Simulation summary

HSE06 run on ZrPdAg2 [I4/mmm, #139] finished: average DOS within approximately ±0.2 eV of the Fermi level = 0.457 states/eV per atom, Fermi-surface average of v_F = 4.455 10⁵ m/s
r²SCAN+SOC run on Zr2NbC2 [C2/c, #15], using the Ta2NbC2 cell parameters finished: average DOS within approximately ±0.2 eV of the Fermi level = 0.460 states/eV per atom